r²SCAN-D4//PBE0-D3(BJ) run on the gas-phase reaction Ti(C5Me5)(NMe2)3 → Ti(C5Me5)(NMe2)2 + NMe2 (remark: not checked against measurements) finished: bond dissociation enthalpy at 298 K = 262.8 kJ mol⁻¹